Simulation summary

PBEsol run on In2MoO6 (space group P42/mnm), (001) surface, 14.4 Å film (remark: doubtful: it includes the strain energy of another functional's geometry) finished: surface formation energy = 1.25 J/m2
PBE run on C5 Si1 Ta6 (space group C2/m), (100) slab, film 4.9 angstroms in thickness finished: surface formation energy = 3.24 J/m2
r2SCAN run on Ni1 Pt1 Si2 Ti2 (space group Pmn2_1), (100) slab, film 7.4 angstroms in thickness finished: surface formation energy = 2.55 J/m2
r2SCAN run on half-Heusler YAuSn, (110) slab, film 7.0 angstroms in thickness finished: surface formation energy = 1.34 J/m2
r2SCAN run on Co2 Mn1 (space group P-3m1), (0001) slab, film 5.9 angstroms in thickness (remark: doubtful: it includes the strain energy of another functional's geometry) finished: surface formation energy = 2.35 J/m2
PET-OMat-S (machine-learned potential) run on MnAs (space group Pnma), (100) surface, 5.4 Å film finished: surface formation energy = 1.55 J/m2
PBEsol run on C2 K1 La1 O6 (space group Pmn2_1), (100) slab, film 10.2 angstroms in thickness finished: surface formation energy = 0.72 J/m2
r2SCAN run on B1 ZrN, (110) slab, film 9.7 angstroms in thickness finished: surface formation energy = 2.76 J/m2